Simulation summary

hexagonal MoN2Ta (No. 194), neutral antisite tantalum on the molybdenum sublattice, 32-atom cell, from the pure elements; r2SCAN; formation energy: -1.32 eV
In5GaPAs5 (P3m1), neutral As vacancy (site 5 of 5), 36-atom cell, from the pure elements; r2SCAN; formation energy: 2.84 eV
orthorhombic IrNbSi(001) (No. 62), 3.6 Å film; PBEsol; density of states within about 0.2 eV of the Fermi level: 1.052 states/eV per atom
monoclinic ordered Sn0.5Ge0.5SSe (No. 6), two-dimensional crystal, 2 layers; PBE+D3(BJ); cleavage energy: 0.37 J/m²
hexagonal Br3CsZr (No. 194); PBEsol; volume: 31.4 Å³ per atom
monoclinic Mg4Ni3(001) (No. 12), 5.3 Å film; r2SCAN; work function: 4.03 eV
rock salt potassium hydride(001), 5.6 Å film; optB88-vdW; surface energy: 0.25 J/m²
orthorhombic ordered W0.75Mo0.25S2 (No. 25), neutral sulfur vacancy (site 3 of 4), 24-atom cell, from the pure elements; LDA (remark: doubtful: it includes the strain energy of another functional's geometry); formation energy: 3.69 eV